DFT results

[r2SCAN+rVV10] hydroxylated α-cristobalite SiO2(101) (single silanols, 4.9 OH/nm²), band of the O-H stretch of hydrogen-bonded OH bonded to Si (the lower in wavenumber of 2 such; one mode per cell) at the reacting site after the step Si-O-H* + HfCl4 → Si-O-HfCl3* + HCl (earlier: SiCl4 binds at O-H and loses Cl as HCl, then H2O replaces the grafted group's Cl with OH, releasing HCl (three times)), slab model with a cell area of 1.6 nm² (remark: such values missed their lab check in r2SCAN+rVV10; the product may have lower forms; rough for a hydrogen-bonded group): Morse estimate of the anharmonic vibrational wave number = 3119 cm-1